DFT results

r2SCAN+U run on Ac3Ga2CrO9 (space group P-3m1) finished: calculated band gap = 3.17 eV
HSE06 run on C10H11BrN4 (space group P-1) finished: calculated band gap = 4.31 eV
HSE06 run on CaSiO3-walstromite finished: calculated band gap = 6.59 eV
HSE06 run on Ti3SnO7 (space group P21/m) finished: calculated band gap = 2.53 eV
HSE06 run on CsCaBi (space group P4/nmm) finished: calculated band gap = 1.65 eV
r2SCAN run on Ru2PtAl3 (space group Cmmm) finished: calculated band gap = 0.00 eV
HSE06 run on Mg3ZnPo4 (space group P-43m) finished: calculated band gap = 1.46 eV
HSE06 run on K3ErY2Se6 (space group C2/m) (remark: 4f levels left out) finished: calculated band gap = 2.76 eV